First-principles data

elemental silicon (No. 227), interstitial sodium atom at a 90° Shockley partial dislocation, Burgers vector 1/6⟨112⟩, line along ⟨110⟩, glide plane (111), core structure: glide set, with the single-period reconstruction, one defect per 15.4 Å of line; HSE06 on r2SCAN geometries (remark: not checked against measurements); most stable charge state (at the core, Fermi level at mid-gap) 1 e; most stable charge state (in the bulk, Fermi level at mid-gap) 1 e
one excess Zr atom in hydrogenated a-SiCN at 39 at.% H, E$_{F}$ − E$_{VBM}$ = E$_{g}$/2; r2SCAN (remark: not checked against measurements; the glass is a bond-switching model; no lower charge was tried); most stable charge state 0.00 e